Simulation summary

Crystal & Space group & System & Method & Remark & Surface energy [J/m2] \\
\hline
Na3AsS4 & I-43m & (001) surface, 17.5 Å film & DFT-LDA & doubtful: it includes the strain energy of another functional's geometry & 0.39 \\
Mo₃Ni intermetallic & #221 & (111) slab, 4.4 Å film & DFT (PBEsol) & - & 2.81 \\
TiGeO₄(100) surface & #65 & 9.6 Å film & PW91 & doubtful: it includes the strain energy of another functional's geometry & 0.62 \\
PdAu intermetallic & #129 & (100) slab, 4.3 Å film & EAM (force field) & - & 1.47 \\
strontium phosphide Sr₃P₄ & #43 & (010) slab, 12.9 Å film & LAK & doubtful: it includes the strain energy of another functional's geometry & 0.59 \\
nickel gallium arsenide Ni₂GaAs & #31 & (010) slab, 10.9 Å film & DFT (PBE) & - & 1.64 \\
Co₂Cu intermetallic & #12 & (001) slab, 11.3 Å film & MEAM (force field) & - & 1.65 \\
tantalum arsenide TaAs & #109 & (110) slab, 3.6 Å film & r2SCAN meta-GGA & - & 1.83 \\
Cu₂AlN₂I(100) surface & #119 & 7.6 Å film & DFT (PBE) & - & 0.02 \\
B2 YCu(110) surface & - & 12.1 Å film & DFT (PBE) & - & 1.08 \\
CsCl-type LiPb(110) surface & - & 9.9 Å film & DFT (PBEsol) & - & 0.55 \\
tin oxide SnO₂ & #154 & (0001) slab, 14.6 Å film & MACE-MPA-0 (machine-learned potential) & - & 0.34 \\